First-principles data

| crystal | symmetry | case | theory | remark | equilibrium activation energy of diffusion by W vacancies, from its most stable site (W-rich) [eV] | equilibrium activation energy of diffusion by W vacancies, from its most stable site (C-rich) [eV] |
|---|---|---|---|---|---|---|
| W2C | P-31m | dissolved Zr, rich limits set by the pure elements or spontaneous vacancies, ignoring other compounds | RPBE on r2SCAN geometries | the same calculation in r2SCAN missed its lab check | 4.36 | 4.31 |